{"formula": "CsCl-type RhY", "xc": "DFT (PBEsol)", "remark": "doubtful", "electronic DOS in a window of about ±0.2 eV centered on the Fermi energy [states/eV per atom]": 0.357, "avg. Fermi velocity vF [10⁵ m/s]": 3.722}
{"formula": "Mg4ZnTe5", "sg": "I-4m2, No. 119", "xc": "HSE06 hybrid DFT", "remark": "doubtful: it includes the strain energy of another functional's geometry", "E_form [eV/atom]": -0.94}